[PBE] trigonal ordered Si0.5Ge0.5 (11-20) [P3m1], 7.9 Å film, hydrogen-capped: γ (relative to bulk and molecular H2) = 0.210 J/m^2
[PBEsol] diamond-cubic Ge [Fd-3m], (001) surface, 14.4 Å film, hydrogen-capped: γ (relative to bulk and molecular H2) = 0.609 J/m^2
[r2SCAN] SnGe [F-43m], (110) surface, 4.4 Å film, hydrogen-capped (remark: doubtful: it includes the strain energy of another functional's geometry): γ (relative to bulk and molecular H2) = 0.396 J/m^2
[PET-OMat-S (machine-learned potential)] hexagonal diamond silicon (10-10), 10.0 Å film, hydrogen-capped: γ (relative to bulk and molecular H2) = 0.082 J/m^2
[PET-MAD-S 1.6+D3(BJ) (machine-learned potential)] lonsdaleite (carbon), (10-11) surface plane, 8.7 Å film, hydrogen-capped: γ (relative to bulk and molecular H2) = -0.697 J/m^2
[r2SCAN] 3C-silicon carbide (110) [F-43m], 7.7 Å film, hydrogen-capped (remark: doubtful: it includes the strain energy of another functional's geometry): γ (relative to bulk and molecular H2) = -0.067 J/m^2
[MACE-MPA-0 (machine-learned potential)] tetragonal CSi5 (100) [I-4m2], 7.1 Å film, hydrogen-capped: γ (relative to bulk and molecular H2) = -0.325 J/m^2
[rSCAN] Si2GeSn [P3m1], (11-20) surface, 4.1 Å film, hydrogen-capped (remark: doubtful: it includes the strain energy of another functional's geometry): γ (relative to bulk and molecular H2) = 0.186 J/m^2
[MACE-MPA-0 (machine-learned potential)] rhombohedral ordered Si0.5Sn0.5 (10-11) [R-3m], 3.6 Å film, hydrogen-capped: γ (relative to bulk and molecular H2) = 0.363 J/m^2